DFT results

transition-state theory on optB88-vdW//r2SCAN+rVV10 (no better than guessing on published processes) run on bare Ru(0001) versus amorphous SiO2 with 4.1 OH per nm², initial uptake of tricarbonyl(trimethylenemethane)ruthenium after the inhibitor CF3COOH (100 Pa; a layer with a one-molecule gap in each cell wherever it stays), precursor at 10 Pa (remark: r2SCAN+rVV10 missed its lab check on sticking probabilities; first steps on ideal surfaces, not a film's selectivity; one patch of a glass that a learned potential made; the reference surface relaxed to a lower form; the slab has a lower form; this approach missed its lab check on selectivity) finished: log10 of the uptake rate ratio of Ru(0001) to SiO₂ at 150 °C = -24.5